With rev-vdW-DF2//r2SCAN+rVV10, we obtain for the etch reaction CoF2(s) + 2 Hacac(g) → Co(acac)2(g) + 2 HF(g) of CoF2(s) [P42/mnm] (remark: only r2SCAN+rVV10 has a lab check's verdict; another spin state is close in energy) an overall reaction energy, normalised to the number of atoms removed of 1.07 eV. Calculations on the reaction Al* + 3 F* + 3 SiH4(g) → Al vacancy + AlH3(g) + 3 SiH3F(g) at a top Al atom (originally bonded to 6 F) on 6-fold site of α-AlF3(01-12) (1.92 nm² surface cell) with rev-vdW-DF2//r2SCAN+rVV10 (remark: r2SCAN+rVV10 missed its lab check on which materials etch) yield an overall reaction energy, normalised to the number of atoms removed of 6.62 eV.